First-principles data

Hf2N2O (P-3m1) was studied in GGA-PBEsol, where its electron band mass equals 0.51 m_e.
Within GLLB-SC, GaAlPAs (P3m1) ((0001) biaxial strain, ε = +0.5%) (remark: doubtful) is found to have an electron band mass of 0.17 m_e.
Within GGA-PBE, NaAg4Cl5 (C2/m) is found to have an electron band mass of 0.30 m_e.
A sheet of GaSBr (+0.5% biaxial strain in its plane) was studied in GGA-PBEsol (remark: doubtful), where its electron band mass equals 0.65 m_e.
ordered Ga0.6Al0.4N (Imm2) was studied in PBE+D3+SOC, where its electron band mass equals 0.23 m_e.
Within r²SCAN, HfSi3C4 (P3m1) (remark: doubtful) is found to have an electron band mass of 0.83 m_e.
CaCdF4 (P4/mmm) ((100) biaxial strain, ε = +1.6%) was studied in GGA-PBEsol, where its electron band mass equals 0.50 m_e.
Within GLLB-SC, a sheet of W3S4Se2 is found to have an electron band mass of 0.31 m_e.